Computed values

Calculations on TlCoO2 in I-42d with r²SCAN+U yield a theoretical density of 7.79 g/cc and an E_hull (compound itself excluded from the hull) of 153 meV/atom.
With r²SCAN+U, we obtain for cesium manganese vanadium fluoride (Cs2MnVF6) in Pmma a theoretical density of 4.30 g/cc and an E_hull (compound itself excluded from the hull) of 50 meV/atom.
With r²SCAN, we obtain for barium strontium iron oxide (BaSrFe2O6) in R-3m a volume of 12.5 Å³/atom.
With r²SCAN, we obtain for KCaSiB7 in Pmc21 a total magnetic moment per atom of 0.00 Bohr magnetons per atom.
Calculations on TiOsP in Ima2 with r²SCAN yield a total magnetic moment per atom of 0.00 Bohr magnetons per atom.
With r²SCAN, we obtain for barium titanium vanadium oxide (Ba2TiVO6) in Fm-3m a theoretical density of 6.26 g/cc, an E_hull (compound itself excluded from the hull) of 55 meV/atom, a cohesive energy per atom of 6.21 eV/atom and an electronic density of states at the Fermi level N(EF) of 0.27 per eV per atom.
With r²SCAN, we obtain for 2H-barium nickelate a total magnetic moment per atom of 0.00 Bohr magnetons per atom.
Calculations on Sr2ZrTiO6 in I4/m with PBE yield a volume of 13.2 Å³/atom.
Calculations on the Li-Y-Ga compound LiYGa in P-62m with PBE yield a theoretical density of 4.27 g/cc, a cohesive energy per atom of 3.23 eV/atom and an electronic density of states at the Fermi level N(EF) of 0.88 per eV per atom.
With r²SCAN, we obtain for Ba3ScS4Cl in I4/mcm a total magnetic moment per atom of 0.00 Bohr magnetons per atom.
Calculations on GeSO4 in Pnma with r²SCANh yield a theoretical energy gap of 6.04 eV.
Calculations on α-silver antimony sulfide in C2/c with PBE yield a total magnetic moment per atom of 0.00 Bohr magnetons per atom.
With r²SCAN, we obtain for the Mn-Fe-Rh-Pt compound Mn2FeRhPt2 in P4/nmm a volume of 14.3 Å³/atom.
With an optimally tuned hybrid (PBE-based, with a spin-orbit correction), we obtain for magnesium aluminum telluride (MgAl2Te4) in P-42m a theoretical lowest direct band gap minus fundamental band gap from the optimally tuned hybrid of 0.00 eV.
Experiment gives VCl3 (R-3) a density of 2.87 g/cm³ (X-ray density) and a cohesive energy of 3.76 eV per atom (heats of formation). With r²SCAN, we obtain for VCl3 in R-3 a theoretical density of 2.62 g/cc and a cohesive energy per atom of 3.75 eV/atom.
In experiments on FeSi (phase not stated), the saturation moment per atom is 0.1 μB (5 K, disordered alloy, per Fe atom, magnetisation measurements). With r²SCAN, we obtain for iron monosilicide in Pnma a maximum local magnetic moment of 1.88 μB, a μ0M of 0.00 T, an absolute value of the spin polarization at EF of 0.0 % and an energy of the lowest non-ferromagnetic order relative to the ferromagnetic state of -25 meV per magnetic atom.
Calculations on radium barium gold arsenide (Ra4Ba2Au3As3) in I4/mmm with HSE06 yield a theoretical energy gap of 0.97 eV.
With r²SCAN, we obtain for magnesium beryllium titanium nitride (Mg3Be4Ti2N6) in I4/mmm a theoretical density of 3.16 g/cc, an E_hull (compound itself excluded from the hull) of 276 meV/atom, a cohesive energy per atom of 4.95 eV/atom and an electronic density of states at the Fermi level N(EF) of 0.08 per eV per atom.
With r²SCAN+rVV10, we obtain for cesium copper chloride (CsCuCl2) in R-3m a theoretical density of 3.61 g/cc, an E_hull (compound itself excluded from the hull) of 79 meV/atom and a cohesive energy per atom of 3.32 eV/atom.
Calculations on sodium manganese telluride (NaMnTe2) in Fd-3m with r²SCAN yield a ΔEf of -0.69 eV/atom.
Experimentally, NaBiMo2O8 (I-4) has a density of 5.713 g/cm³ (scheelite-type, single crystal, calculated from X-ray cell). Calculations on sodium bismuth molybdenum oxide (NaBiMo2O8) in I-4 with r²SCAN+rVV10 yield a theoretical density of 5.89 g/cc, an E_hull (compound itself excluded from the hull) of -39 meV/atom and a cohesive energy per atom of 5.29 eV/atom.
Calculations on sodium beryllium chloride (NaBeCl3) in C2/m with r²SCAN0 yield a theoretical energy gap of 8.05 eV.
Calculations on rhodium monoarsenide in Pnma with r²SCAN yield a ΔEf of -0.52 eV/atom.
With rev-vdW-DF2, we obtain for Ba2Cu2ThSe5 in C2/m a volume of 26.3 Å³/atom.